First-principles data

Pnma SrH2(100) on P4/n SrBr2(100) / r2SCAN+rVV10 / ideal work of separation 0.74 J/m^2 / shortest film–substrate distance 2.34 Å / interfacial dipole 0.65 eV
P6/mmm HfB2(0001) on top of 6H SiC(0001)B / r2SCAN+rVV10 / shortest film–substrate distance 2.40 Å / interfacial dipole -0.12 eV
PtSi/Si(110) stack, with Sc segregation / r2SCAN with HSE06 band edges (remark: this method failed its lab check) / Schottky barrier to the conduction band 0.39 eV / Schottky barrier to the valence band 0.73 eV
F-43m BeTe(110) deposited on F-43m ZnS(110) / r2SCAN+rVV10 with dielectric-dependent hybrid r2SCAN band edges (remark: this method missed its lab check) / electron barrier from ZnS into BeTe 0.63 eV
I-42d CuInTe2(103) deposited on R-3m Ba3Nb2O8(01-15) / r2SCAN+rVV10 with HSE06 band edges / hole barrier from CuInTe2 into Ba3Nb2O8 3.61 eV / electron barrier from Ba3Nb2O8 into CuInTe2 -1.75 eV
CaBi2 on GaAs(001) / r2SCAN meta-GGA / interfacial energy γ -0.35 J/m^2
amorphous Al2O3/crystalline MoTc interface, interfacial oxygen 2 nm⁻² / r2SCAN with HSE06 band edges (remark: a learned potential made the glass; doubtful) / Schottky barrier to the valence band 4.085 eV
Pn-3m SiC2N4(111) on R-3c TeO3(0001) / r2SCAN+rVV10 with HSE06 band edges / hole barrier from SiC2N4 into TeO3 2.56 eV / electron barrier from TeO3 into SiC2N4 4.98 eV
Te_(Ge,Si) at the NiSi0.5Ge0.5(010)/Si0.5Ge0.5(001) interface, 1.62×10¹⁴ per cm² / r2SCAN meta-GGA (remark: a nearly equal site gives another shift; a lone dopant may differ; an idealized interface; this method failed its lab check) / E_seg (relative to bulk NiSi0.5Ge0.5) -0.69 eV / partition energy in NiSi0.5Ge0.5 relative to Si0.5Ge0.5 -0.52 eV / ΔΦBn (doped − undoped) -0.30 eV
I41/amd ZrSiO4(110) on top of Im-3m Mo(110) / r2SCAN+rVV10 (remark: an idealized interface; this method failed its lab check) / relaxed-ion inverse interface capacitance 0.1 m²/F / excess equivalent oxide thickness Δteq with ions relaxed in the field 0.0 Å
F-43m HoAuSn(100) on P-4m2 CdZnTe2(100) [zincblende (110)] / r2SCAN+rVV10 with HSE06 band edges (remark: 4f levels left out) / hole barrier from HoAuSn into CdZnTe2 0.74 eV / electron barrier from CdZnTe2 into HoAuSn -0.75 eV
Pm-3m Fe4N(110) on F-43m CdTe(110) / r2SCAN+rVV10 (remark: this method failed a lab check: work of separation) / ideal work of separation 1.77 J/m^2